Simulation summary

CoPd2Ni (Cm) / SevenNet-l3i5 (machine-learned potential) / Hill shear modulus 58.96 GPa / modulus of elasticity (Hill average) 159.7 GPa / ν<sub>VRH</sub> 0.354 / polycrystalline P-wave velocity 5.041 km s⁻¹ / shear sound speed (polycrystalline) 2.397 km s⁻¹ / Debye temperature from elastic constants 338.2 K
orthorhombic AgAuS (Cmcm) / GGA-PBEsol / Hill shear modulus 12.78 GPa / modulus of elasticity (Hill average) 34.61 GPa / ν<sub>VRH</sub> 0.354 / polycrystalline P-wave velocity 2.466 km s⁻¹ / shear sound speed (polycrystalline) 1.171 km s⁻¹ / Debye temperature from elastic constants 144.5 K